Calculated properties

PBEsol run on In₃Ga₂As₃Sb₂ in Imm2, no. 44 finished: min. optical phonon freq. at Γ (imag. as negative) = 30.40 cm⁻¹
HSE06 run on (001)-oriented CaCo₄In₆ surface in I4̄2m, no. 121, thickness t = 4.8 Å finished: vacuum work function = 4.1 eV
HSE06+D3(BJ) run on ordered ZrSe₀.₅Te₁.₅ in Pm, no. 6, isolated sheet, 1L nanosheet finished: average DOS within approximately ±0.2 eV of the Fermi level = 0.066 states/eV per atom
r2SCAN+D3(BJ) run on In₇NP₆ in Cm, no. 8, arsenic atom occupying a phosphorus lattice site (site 3 of 3), on 1 of 12 sublattice sites finished: theoretical HOMO-LUMO gap = 0.085 eV
r2SCAN run on Pt2In3 in P-3m1, Mo substituting for In (6-fold site), 1 in 18 finished: lattice parameter along the a axis = 4.569 angstrom, c = 5.554 angstrom, mean dopant-site bond length (CN = 6) = 2.813 angstrom, change in average atomic volume = -0.167 %
r2SCAN run on c-Zr₃N₄ in I4̄3d, no. 220, tin atom occupying a zirconium lattice site, on 1 of 12 sublattice sites finished: theoretical largest gap near EF = 1.338 eV, theoretical HOMO-LUMO gap = 1.338 eV; vs lab value: undoped Zr3N4 (cubic (c-Zr3N4), I-43d): band gap = 1.6 eV
PBEsol run on InAlS2 in Ima2 finished: formation energy = -0.8 eV/atom
PET-OMat-S (machine-learned potential) run on AuCu4Ag2In2 in C2/m (remark: doubtful: the cell and its end members may not have kept one structure) finished: mixing energy relative to AuAg₆In₂ and AuCu₆In₂ in the C2/m structure = 38.19 meV atom⁻¹
r2SCAN run on Fe₃PtPd₃Ni₅ in Pm, no. 6, neutral platinum antisite on the iron site (next to 6 Ni, 4 Pd and 2 Pt), 24-atom supercell finished: average outward relaxation of the first-neighbor shell around the defect = 0.041 angstrom, max. displacement of host atoms = 0.079 angstrom
HISS run on (100)-oriented Cs₂MnF₂Cl₄ surface in I4/mmm, no. 139, thickness t = 6.9 Å finished: EA = 5.5 eV
PBEsol+D3 run on pyrochlore Lu₂Sn₂O₇ finished: theoretical largest gap near EF = 2.759 eV, theoretical HOMO-LUMO gap = 2.759 eV
MACE-MPA-0 (machine-learned potential) run on Sr₄Hf₃ZrO₁₂ in P1̄, no. 2, nitrogen atom occupying an oxygen lattice site (site 6 of 6), on 1 of 24 sublattice sites finished: substitution energy E_sub = 4.9 eV
MACE-MPA-0+D3(BJ) (machine-learned potential) run on Sc2InN3 in Pmmn, (010) surface, 6.8 Å film finished: surface energy per unit area = 1.5 J m⁻²
r2SCAN run on ZrTaAu₈ in Cmmm, no. 65 finished: bulk modulus B = 152 GPa
PBEsol run on (001)-oriented ZrTaO₄ surface in P2₁/c, no. 14, thickness t = 7.9 Å finished: surface energy per unit area = 1.4 J m⁻²
v2-sregTM run on CaZn in P6₃/mmc, no. 194 finished: average DOS within approximately ±0.4 eV of the Fermi level = 0.728 states/eV per atom
HSE06 run on CsHgFCl2 in P21/m, (010) surface, 4.5 Å film (remark: doubtful: the cells may differ in a second way, such as a distortion that only some of them made, so their differences needn't come from the stated change) finished: EA = 2.5 eV
PET-OMAD-S (machine-learned potential) run on Mg₂Pb₄S₅Se in Pmm2, no. 25, neutral sulfur vacancy defect (site 2 of 5), 24-atom cell, chemical potentials of the pure elements finished: defect formation energy = 2.5 eV
r2SCAN run on (100)-oriented SrInP surface in P4/nmm, no. 129, thickness t = 10.7 Å finished: mean distance to the closest neighbouring atom = 2.641 angstrom, film thickness t from the outermost nuclear positions = 8.715 angstrom, smallest interatomic separation = 2.403 angstrom
LDA run on (100)-oriented m-HfO₂ surface, thickness t = 5.0 Å (remark: doubtful: it includes the strain energy of another functional's geometry) finished: surface energy per unit area = 1.9 J m⁻²
MVS run on TiMnRuSn in F4̄3m, no. 216 (remark: doubtful) finished: net spin moment = 0.7 μB/atom
GW (G0W0 from r2SCAN) run on As₂S₅ in C2/c, no. 15 finished: theoretical largest gap near EF = 2.425 eV, theoretical HOMO-LUMO gap = 2.425 eV; vs lab value: As2S5 (amorphous): optical gap = 2.2 eV (optical absorption edge)
PBEsol run on Ti3CrPt12 in P4/mmm finished: average DOS within approximately ±0.4 eV of the Fermi level = 0.628 states/eV per atom, spin polarization P close to the Fermi level = 36.42 %, max. atomic spin moment ms = 3.120 μ_B
r2SCAN run on Sc₂CoAl₄Ge₂ in I4/mmm, no. 139 finished: cell volume per atom = 17 Å³/atom